{"formula": "rubidium hexafluororuthenate(V) (RbRuF6)", "sg": "R-3m", "xc": "r²SCAN and HSE06", "remark": "has imaginary modes", "high-frequency dielectric constant ε∞": 2.28, "refractive index (RI)": 1.51, "birefringence": 0.028, "reflectance in the transparent region below the gap": 0.041, "high-frequency polarizability α∞ [Å³ per formula unit]": 9.25, "max. polar LO freq. [cm^-1]": 708}
{"formula": "Ca2MgIrO6", "sg": "P2_1/c", "xc": "r²SCAN and HSE06", "high-frequency dielectric constant ε∞": 5.26, "ionic dielectric constant": 11.5, "refractive index (RI)": 2.29, "birefringence": 0.063, "reflectance in the transparent region below the gap": 0.154, "high-frequency polarizability α∞ [Å³ per formula unit]": 16.1}
{"formula": "LaNb3O9", "sg": "C2/m", "xc": "DFT-r2SCAN", "remark": "has imaginary modes", "high-frequency dielectric constant ε∞": 5.40, "refractive index (RI)": 2.32, "birefringence": 0.065, "reflectance in the transparent region below the gap": 0.159, "high-frequency polarizability α∞ [Å³ per formula unit]": 26.1, "max. polar LO freq. [cm^-1]": 973}
{"formula": "NiSc2SnO6", "sg": "R3", "xc": "DFT-HSE06", "high-frequency dielectric constant ε∞": 4.10, "refractive index (RI)": 2.02, "birefringence": 0.039, "reflectance in the transparent region below the gap": 0.115, "high-frequency polarizability α∞ [Å³ per formula unit]": 13.9}
{"formula": "Ag4AlF7", "sg": "C2/m", "xc": "DFT-r2SCAN", "remark": "has imaginary modes", "high-frequency dielectric constant ε∞": 3.02, "refractive index (RI)": 1.74, "birefringence": 0.064, "reflectance in the transparent region below the gap": 0.073, "high-frequency polarizability α∞ [Å³ per formula unit]": 16.1, "max. polar LO freq. [cm^-1]": 684}
{"formula": "ZnC4N2H4I2", "sg": "P21/m", "xc": "DFT-HSE06", "high-frequency dielectric constant ε∞": 3.24, "refractive index (RI)": 1.80, "birefringence": 0.216, "reflectance in the transparent region below the gap": 0.082, "high-frequency polarizability α∞ [Å³ per formula unit]": 21.8}
{"formula": "ThNI", "sg": "P4/nmm", "xc": "DFT-HSE06", "high-frequency dielectric constant ε∞": 5.52, "refractive index (RI)": 2.35, "birefringence": 0.247, "reflectance in the transparent region below the gap": 0.162, "high-frequency polarizability α∞ [Å³ per formula unit]": 11.2}
{"formula": "BaSrBiSbO6", "sg": "R3", "xc": "DFT-HSE06", "high-frequency dielectric constant ε∞": 4.53, "refractive index (RI)": 2.13, "birefringence": 0.057, "reflectance in the transparent region below the gap": 0.130, "high-frequency polarizability α∞ [Å³ per formula unit]": 19.7}
{"formula": "Na2TiSi4O11", "sg": "I4/m", "xc": "DFT-HSE06", "high-frequency dielectric constant ε∞": 2.81, "refractive index (RI)": 1.67, "birefringence": 0.165, "reflectance in the transparent region below the gap": 0.064, "high-frequency polarizability α∞ [Å³ per formula unit]": 20.2, "observed": "refractive index 1.612 (narsarsukite, at 589 nm, tetragonal)"}
{"formula": "NiCr3(PO4)4", "sg": "Pm", "xc": "r²SCAN+U and HSE06", "high-frequency dielectric constant ε∞": 4.02, "ionic dielectric constant": 3.93, "refractive index (RI)": 2.00, "birefringence": 0.242, "reflectance in the transparent region below the gap": 0.112, "high-frequency polarizability α∞ [Å³ per formula unit]": 30.9}
{"formula": "manganese iron cyclotetraphosphate (MnFeP4O12)", "sg": "C2/c", "xc": "r²SCAN+U and HSE06", "high-frequency dielectric constant ε∞": 2.62, "ionic dielectric constant": 3.41, "refractive index (RI)": 1.62, "birefringence": 0.020, "reflectance in the transparent region below the gap": 0.056, "high-frequency polarizability α∞ [Å³ per formula unit]": 18.6}
{"formula": "Zn(H2PO2)2", "sg": "Pmma", "xc": "DFT-HSE06", "high-frequency dielectric constant ε∞": 2.60, "refractive index (RI)": 1.61, "birefringence": 0.009, "reflectance in the transparent region below the gap": 0.055, "high-frequency polarizability α∞ [Å³ per formula unit]": 10.2}
{"formula": "BaTiSiO5", "sg": "C2/c", "xc": "DFT-HSE06", "high-frequency dielectric constant ε∞": 3.99, "refractive index (RI)": 2.00, "birefringence": 0.211, "reflectance in the transparent region below the gap": 0.111, "high-frequency polarizability α∞ [Å³ per formula unit]": 12.4}
{"formula": "zinc metagermanate (ZnGeO3)", "sg": "C2/c", "xc": "DFT-HSE06", "high-frequency dielectric constant ε∞": 3.51, "refractive index (RI)": 1.87, "birefringence": 0.043, "reflectance in the transparent region below the gap": 0.092, "high-frequency polarizability α∞ [Å³ per formula unit]": 6.07}
{"formula": "Pb9TiO11", "sg": "P4", "xc": "DFT-HSE06", "high-frequency dielectric constant ε∞": 5.84, "refractive index (RI)": 2.42, "birefringence": 0.191, "reflectance in the transparent region below the gap": 0.172, "high-frequency polarizability α∞ [Å³ per formula unit]": 56.1}
{"formula": "Cu6SnWS8", "sg": "F-43m", "xc": "DFT-r2SCAN", "high-frequency dielectric constant ε∞": 7.34, "ionic dielectric constant": 1.01, "refractive index (RI)": 2.71, "birefringence": 0.000, "reflectance in the transparent region below the gap": 0.212, "high-frequency polarizability α∞ [Å³ per formula unit]": 51.1}
{"formula": "KBS4O12Cl4", "sg": "Cc", "xc": "DFT-r2SCAN", "remark": "has imaginary modes", "high-frequency dielectric constant ε∞": 2.19, "refractive index (RI)": 1.48, "birefringence": 0.048, "reflectance in the transparent region below the gap": 0.038, "high-frequency polarizability α∞ [Å³ per formula unit]": 28.3, "max. polar LO freq. [cm^-1]": 1419}
{"formula": "Mg3GeTe4", "sg": "I-42m", "xc": "r²SCAN and r²SCAN+rVV10", "high-frequency dielectric constant ε∞": 6.54, "ionic dielectric constant": 3.37, "refractive index (RI)": 2.56, "birefringence": 0.057, "reflectance in the transparent region below the gap": 0.192, "high-frequency polarizability α∞ [Å³ per formula unit]": 42.6}
{"formula": "hexagonal lanthanum orthophosphate", "xc": "DFT-HSE06", "high-frequency dielectric constant ε∞": 2.67, "refractive index (RI)": 1.63, "birefringence": 0.086, "reflectance in the transparent region below the gap": 0.058, "high-frequency polarizability α∞ [Å³ per formula unit]": 8.35, "observed": "LaPO4 (monazite, P21/c): refractive index 1.785 (at 589 nm, least principal value)"}
{"formula": "KBaMnO4", "sg": "Pnma", "xc": "DFT-HSE06", "high-frequency dielectric constant ε∞": 3.30, "refractive index (RI)": 1.82, "birefringence": 0.052, "reflectance in the transparent region below the gap": 0.084, "high-frequency polarizability α∞ [Å³ per formula unit]": 12.0}
{"formula": "MnGeS4", "sg": "C2/m", "xc": "DFT-HSE06", "high-frequency dielectric constant ε∞": 10.3, "refractive index (RI)": 3.21, "birefringence": 1.244, "reflectance in the transparent region below the gap": 0.275, "high-frequency polarizability α∞ [Å³ per formula unit]": 20.7}
{"formula": "MgGaAlTeSe3", "sg": "P1", "xc": "DFT-HSE06", "high-frequency dielectric constant ε∞": 5.78, "refractive index (RI)": 2.40, "birefringence": 0.058, "reflectance in the transparent region below the gap": 0.170, "high-frequency polarizability α∞ [Å³ per formula unit]": 27.5}
{"formula": "Co3(AsO4)2", "sg": "P21/c", "xc": "r²SCAN+U and HSE06", "high-frequency dielectric constant ε∞": 3.49, "ionic dielectric constant": 5.91, "refractive index (RI)": 1.87, "birefringence": 0.027, "reflectance in the transparent region below the gap": 0.092, "high-frequency polarizability α∞ [Å³ per formula unit]": 16.7}
{"formula": "Ba2SrTeO6", "sg": "Fm-3m", "xc": "DFT-HSE06", "high-frequency dielectric constant ε∞": 3.50, "refractive index (RI)": 1.87, "birefringence": 0.000, "reflectance in the transparent region below the gap": 0.092, "high-frequency polarizability α∞ [Å³ per formula unit]": 17.3}